Calculations on a surface Zn atom (bonded to 4 O; 1.3 Å below the adsorbate-free surface's top heavy atom; one of 3 alike) beside the adsorbed product of the step O-H* + InEt3 → O-InEt2* + C2H6 on hydroxylated wurtzite ZnO(0001), with 5.6 bridging OH per nm² (coverage 0.92 per nm²) with HSE06 ΔSCF on r²SCAN+rVV10 geometries (remark: its lab check passed, but had no case like this; the slab has an unscreened polarization field; the slab's own field lowers the top's lines by roughly 0.2 eV against the substrate's; the product may have lower forms) yield an E_B(Zn 2p3/2) − E_B(substrate Zn 2p3/2) of 0.66 eV.